Simulation summary

Formula	Symmetry	Theory	Result
AlCo₃V₂	No. 65	DFT (r2SCAN)	elastic constant C44 127 GPa; elastic constant C55 128 GPa; elastic constant C66 89.2 GPa
Br₂Ni₅O₁₂Se₄	No. 2	r2SCAN+U	elastic constant C44 24.5 GPa; elastic constant C55 25.0 GPa; elastic constant C66 37.5 GPa; elastic constant C14 4.9 GPa; elastic constant C15 -2.8 GPa; elastic constant C16 4.4 GPa